First-principles data

ScZr2Bi in No. 63
functional: r2SCAN
modulus of elasticity in shear: 37 GPa
Young modulus: 97 GPa

ThP2S6 in No. 84
functional: r2SCAN
E_f: -1.00 eV/atom